Formula & Space group & System & Method & Result & experiment \\
\hline
KYI3 & P63/m & - & r2SCAN+rVV10, from the optical spectrum & Drude plasma frequency 2.01 eV & - \\
Li3MnO3F & No. 47 & - & r2SCAN+U & volume per atom 8.0 Å³/atom & - \\
ordered BiOI0.5Cl0.5 & No. 99 & - & r2SCAN+D4 & total magnetic moment per atom 0.00 μ_B/atom & - \\
ordered Sr0.5Ca0.5O & No. 166 & - & DD-r2SCANH with spin-orbit coupling & lowest direct band-to-band transition energy minus band gap in DD-r2SCANH 0.25 eV & - \\
Mg2RhIn2 & I4/mmm & - & DFT-r2SCAN & density 6.27 g cm⁻³; formation energy with respect to competing phases 93 meV atom⁻¹; E_coh per atom 3.01 eV per atom; electronic DOS g(EF) 0.36 per eV per atom & - \\
rubidium sodium zinc telluride (RbNaZnTe2) & No. 12 & - & r2SCAN+rVV10 & static dielectric constant 7.0 & - \\
Tl2TeSe2 & Imm2 & - & r2SCAN+rVV10 & ΔHf -0.29 eV per atom & - \\
barium magnesium phosphide (Ba5Mg30P7) & No. 123 & - & r2SCAN, from the optical spectrum & Drude plasma frequency 3.84 eV & - \\
zirconium chloride (ZrCl) & No. 166 & - & DFT-r2SCAN & ΔHf -1.53 eV per atom & formation enthalpy -63 kcal/mol (single crystal, 298.15 K) \\
Ca3Ga4Se4S5 & No. 164 & - & r2SCAN+rVV10 & density 3.78 g cm⁻³; E_coh per atom 4.18 eV per atom & - \\
lithium strontium nickel phosphide (Li2SrNi2P2) & No. 166 & - & DFT-r2SCAN & density 4.25 g cm⁻³; formation energy with respect to competing phases 48 meV atom⁻¹; E_coh per atom 3.79 eV per atom; electronic DOS g(EF) 0.52 per eV per atom & - \\
SnP2S6 & No. 146 & - & r2SCAN+rVV10 & total magnetic moment per atom 0.00 μ_B/atom & - \\
rubidium beryllium fluoride (RbBe2F5) & No. 157 & - & DFT-PBEsol & density 2.98 g cm⁻³ & - \\
sodium protactinium oxide (NaPaO3) & No. 148 & - & DFT-PBEsol & density 6.40 g cm⁻³ & - \\
cesium lithium aluminum chloride (Cs2LiAlCl6) & No. 225 & - & the Bethe-Salpeter equation for an X-ray absorption spectrum (on r2SCAN's bands) & Li K-edge XANES first-peak cross section (BSE) 18.9 Mb & - \\
ScAsSe & No. 129 & - & rev-vdW-DF2 & total magnetic moment per atom 0.00 μ_B/atom & - \\
PtTl2 intermetallic & No. 140 & - & isotropic Eliashberg theory in r2SCAN & superconducting transition temperature from isotropic Eliashberg theory 2.2 K & superconducting temperature 1.58 K (C16) \\
gallium hafnium selenide (Ga2HfSe4) & No. 164 & - & DFT-HSE06 & computed VBM–CBM gap 0.88 eV & - \\
Zr(SeO3)F2 & No. 62 & - & DFT-HSE06 & computed VBM–CBM gap 5.48 eV & - \\
rubidium zirconium fluoride (Rb2ZrF6) & No. 164 & - & r2SCAN+rVV10 & ΔHf -3.71 eV per atom & - \\
Mo2Zn9Al3 & P-3m1 & - & PBEsol, Reuss's bound at 300 K & Reuss lower bound on the bulk modulus at T = 300 K from GGA-PBEsol 108.5 GPa & - \\
lutetium cobalt rhodium boride (LuCoRh2B2) & No. 65 & - & r2SCAN+rVV10 & charge-current spin polarization Pj (majority spin positive) 0.0 %; root-mean-square band velocity at EF 4.58 10⁵ m/s; minimum directional plasma frequency 2.69 eV; ρλ product 13.8 10⁻¹⁶ Ω m²; resistivity–mean free path product along the most favorable axis 7.0 10⁻¹⁶ Ω m²; resistivity scaling figure of merit ρ0 × λ (worst axis) 29.5 10⁻¹⁶ Ω m² & - \\
cesium zirconium selenide (Cs2Zr3Se6) & No. 8 & - & r2SCAN+rVV10, from the Fermi surface & average Drude plasma frequency 2.83 eV & - \\
potassium zinc aluminum arsenide (KZnAlAs2) & No. 156 & - & DFT-r2SCAN & density 3.82 g cm⁻³; E_coh per atom 2.90 eV per atom & - \\
SrGeTeO6 & No. 149 & - & a calculation of effective masses (r2SCAN on HSE06's structure, without spin-orbit coupling) & hole effective mass in the lightest direction 6.20 m₀; effective hole mass mh* along the direction of largest mass 9.63 m₀; splitting between the top two valence bands at the VBM 0.29 eV; minimum interband spacing to the next-higher band over near-edge electron states 2.82 eV; minimum splitting between the top two valence bands near the VBM 0.04 eV & - \\
Ba3TbHg3Tl intermetallic & No. 99 & - & a learned potential, Reuss's bound at 300 K, on a structure that the potential relaxed and DFT didn't & Reuss bulk modulus at 300 K from a machine-learning interatomic potential 35.3 GPa & - \\
lead thorium iodide (PbThI6) & No. 163 & - & r2SCAN+rVV10 & density 5.62 g cm⁻³; formation energy with respect to competing phases 39 meV atom⁻¹; E_coh per atom 3.39 eV per atom & - \\
Si2B3O4N3 & No. 5 & ISPIN = 1 & DFT-r2SCAN & density 2.43 g cm⁻³; E_coh per atom 6.63 eV per atom & - \\
CaTl2In intermetallic & No. 123 & wavelength: 633, thickness: 10 & DFT-PBEsol & minimum ħω_p over polarizations 7.59 eV; ratio of the second-largest to the largest principal plasma energy 1; 633 nm reflectivity 85 %; plasmonic quality factor −ε1/ε2 at 633 nm 2.21; lightness in CIE L*a*b* colour space 93; CIELAB a* -1 & - \\
K4H3(OH) & No. 160 & - & rev-vdW-DF2 & volume per atom 19.9 Å³/atom & - \\
praseodymium osmium silicide (PrOs2Si2) & No. 139 & - & PBEsol, fully quasi-harmonic & mean linear thermal expansion coefficient at 300 K (full QHA, PBEsol) 6.8 ppm/K & - \\
Y2Cu2Cd & Cmmm & - & DFT-r2SCAN & density 6.53 g cm⁻³; formation energy with respect to competing phases -18 meV atom⁻¹; E_coh per atom 3.74 eV per atom; electronic DOS g(EF) 0.61 per eV per atom & - \\